PET-OMAD-S (machine-learned potential) predicts that monoclinic KNa₂Au₃C₆ [C2/m] has an atomic volume of 19.9 Å3/atom.
PET-OMat-S (machine-learned potential) gives fcc gold (+1.5% [111] uniaxial strain, lateral dimensions fixed) a strain energy of 1.685 meV atom⁻¹ and an axial stress under uniaxial loading (tensile positive) of 1.951 GPa.
DFT-PBEsol gives Mn2Fe4Al3In3 [I4/mmm] a bulk elastic modulus of 99 GPa.
PET-OMat-S (machine-learned potential) gives orthorhombic CoPtAl₂ [Pmc2₁] a bulk elastic modulus of 149 GPa.
DFT-PBEsol gives SnCu [P6/mmm] an electronic DOS in a window of about ±0.2 eV centered on the Fermi energy of 0.395 states/eV per atom, a free-carrier plasma energy averaged over all directions of 6.314 eV, a Drude plasma frequency for light polarized in the basal plane of 6.389 eV, a bare c-axis plasma frequency ω_p,c of 6.162 eV, a directionally averaged resistivity–mean free path product of 11.62 10⁻¹⁶ Ω m² and a ρλ perpendicular to the c-axis of 11.43 10⁻¹⁶ Ω m².
PBEsol+SOC gives monoclinic Fe₅Ga [C2/m] (+2.4% uniaxial strain parallel to [010]) a net spin moment of 1.90 μ_B/atom.
HSE03 predicts that trigonal Pt₂SiGe₃ [P3m1] (keeping the Sn₂SiGe₃ lattice) has a theoretical band gap of 0.00 eV.
HSE06+D3 gives rhombohedral CaAgSeCl [R3̄m] (under biaxial strain of -1.5% in the (0001) plane) an atomic volume of 24.5 Å3/atom.
DFT-PBEsol predicts that GaAlB2As4 [Pm] (remark: doubtful) has an electron effective mass m* of 0.32 mₑ.
PET-OMAD-S (machine-learned potential) predicts that tetragonal Sc₃CdGa₂ [P4/mmm] has a C44 of 68.23 GPa, a Poisson's ratio (Voigt–Reuss–Hill average) of 0.307, a speed of sound (longitudinal, polycrystalline) of 4.677 km/s, an aggregate shear-wave velocity V_S of 2.466 km/s and an elastic Debye temperature θ_D of 307.1 K.
DFT (LDA) gives hexagonal Sc₂GeO [P6₃/mmc] an atomic volume of 14.2 Å3/atom.
OFR2 predicts that orthorhombic NbV₄Ge [Cmmm] (remark: doubtful: it includes the strain energy of another functional's geometry) has a formation energy from the elements of -0.14 eV/atom.
PET-MAD-S 1.6 (machine-learned potential) predicts that tetragonal TiWV₂Ge₂ [P4mm] (remark: without LO-TO splitting) has a highest Γ-point phonon frequency of 330 cm-1.
rVV10 gives monoclinic ZrS₂Br₂ [C2/m] ((001) in-plane biaxial strain of +2%, no out-of-plane cell relaxation) a lowest zone-centre optic mode frequency (negative when imaginary) of 56.24 cm-1.
DFT (r2SCAN) predicts that tetragonal Ca₁₀MgCd [I4/mmm] has a formation energy from the elements of -0.07 eV/atom.
rMS-RPBEl gives SrMg2Y [Fm-3m] a theoretical band gap of 0.00 eV.